Computed values

[r2SCAN+D3(BJ)] lithium lutetium sulfide (LiLuS2) (R-3m), neutral interstitial O atom (O_i), 28-atom host supercell, chemical potentials taken from the elemental phases: formation energy = -0.76 eV
[BEEF-vdW] intermetallic CrCo2Ga (P4/mmm), neutral interstitial H atom (H_i), 32-atom host supercell, chemical potentials taken from the elemental phases (remark: doubtful: it includes the strain energy of another functional's geometry): formation energy = 0.31 eV
[PET-OMat-S (machine-learned potential)] Ga3Al2N2P3 (I-4m2), neutral N-on-P antisite (next to 4 Ga), 50-atom cell, from the pure elements: formation energy = -0.07 eV
[r2SCAN+rVV10] ordered Sn0.4375Ge0.5625 (P1), neutral missing Sn atom (V_Sn) (site 6 of 7), 32-atom supercell, Sn-rich conditions (remark: doubtful: it includes the strain energy of another functional's geometry): formation energy = 1.88 eV
[MACE-MPA-0 (machine-learned potential)] intermetallic TiTaW2 (P-3m1), neutral Ti antisite on the W site (Ti_W) (next to 4 Ta, 3 Ti and 1 W), 36-atom host supercell, chemical potentials taken from the elemental phases: formation energy = 0.47 eV
[PET-OMat-S+D3(BJ) (machine-learned potential)] ordered AlAs0.8Sb0.2 (Imm2), neutral interstitial Li atom (Li_i), 30-atom host supercell, chemical potentials taken from the elemental phases: formation energy = -0.36 eV
[PET-OMAD-S (machine-learned potential)] barium iridium boride (BaIr2B2) (I4/mmm), neutral missing Ba atom (V_Ba), 25-atom host supercell, chemical potentials taken from the elemental phases: formation energy = 2.53 eV
[PET-OMat-S (machine-learned potential)] intermetallic Sc4Pd2AgIn (R-3m), neutral Sc antisite on the In site (Sc_In), 32-atom host supercell, chemical potentials taken from the elemental phases: formation energy = 1.53 eV
[SevenNet-0 (machine-learned potential)] Ni5AlSe2, neutral Se-on-Ni antisite (10-fold site) in a sheet, 32-atom cell, from the pure elements: formation energy = 0.95 eV
[PET-MAD-S 1.6+D3(BJ) (machine-learned potential)] Fr2AgSbCl6 (Fm-3m), neutral missing Fr atom (V_Fr), 30-atom host supercell, chemical potentials taken from the elemental phases: formation energy = 3.32 eV
[DFT-HSE06] SnGeSe2 (P3m1), neutral Ge-on-Sn antisite (site 2 of 3), 36-atom cell, from the pure elements (remark: doubtful: it includes the strain energy of another functional's geometry): formation energy = 0.41 eV
[DFT-PBEsol] intermetallic MoCoGa (I4mm), neutral missing Ga atom (V_Ga), 27-atom host supercell, chemical potentials taken from the elemental phases: formation energy = 2.04 eV
[WC] magnesium scandium nitride (MgSc3N) (P1), neutral missing Sc atom (V_Sc) (site 1 of 6), 30-atom host supercell, chemical potentials taken from the elemental phases (remark: doubtful: it includes the strain energy of another functional's geometry): formation energy = 3.33 eV
[PET-OMAD-S (machine-learned potential)] Bi3Se3O (P63/m), neutral missing Se atom (V_Se), 28-atom host supercell, chemical potentials taken from the elemental phases: formation energy = 1.32 eV
[PET-OMat-S (machine-learned potential)] RbCuCl3 (C2/c), neutral Rb vacancy, 40-atom cell, from the pure elements: formation energy = 4.24 eV
[DFT-HSE06] SnSSe (C2), neutral missing Sn atom (V_Sn), 36-atom host supercell, chemical potentials taken from the elemental phases (remark: doubtful: it includes the strain energy of another functional's geometry): formation energy = 2.39 eV
[OFR2] ordered Sn0.5Ge2Si0.5N4 (F-43m), neutral missing N atom (V_N) (next to 3 Ge and 1 Si), 28-atom host supercell, chemical potentials taken from the elemental phases (remark: doubtful: it includes the strain energy of another functional's geometry): formation energy = 3.42 eV
[DFT-r2SCAN] HfZrCN (P4mm), neutral N vacancy (next to 2 Hf and 4 Zr), 48-atom cell, from the pure elements: formation energy = 3.72 eV
[r2SCAN+rVV10] ordered In0.25Ga0.75Se, neutral missing Ga atom (V_Ga) (site 1 of 3) in a sheet, 32-atom host supercell, chemical potentials taken from the elemental phases (remark: doubtful: it includes the strain energy of another functional's geometry): formation energy = 2.10 eV
[DFT (LDA)] Cd3HgZn3S7 (R3m), neutral Cd vacancy (site 2 of 3), 42-atom cell, from the pure elements (remark: doubtful: it includes the strain energy of another functional's geometry): formation energy = 3.79 eV
[DFT-r2SCAN] TaMo4CN4 (P3m1), neutral N vacancy (site 3 of 4), 40-atom cell, from the pure elements: formation energy = 1.22 eV
[DFT-HSE06] intermetallic LaRhGa3 (I4mm), neutral Ga antisite on the Rh site (Ga_Rh), 25-atom host supercell, chemical potentials taken from the elemental phases (remark: doubtful: it includes the strain energy of another functional's geometry): formation energy = 0.54 eV
[r2SCAN-L] niobium tungsten sulfide (Nb3WS8) (Cm), neutral interstitial B atom (B_i), 36-atom host supercell, chemical potentials taken from the elemental phases (remark: doubtful: it includes the strain energy of another functional's geometry): formation energy = 0.33 eV
[SevenNet-l3i5 (machine-learned potential)] ordered Mg0.5Zn0.5O (P63mc), neutral missing Zn atom (V_Zn), 32-atom host supercell, chemical potentials taken from the elemental phases: formation energy = 5.49 eV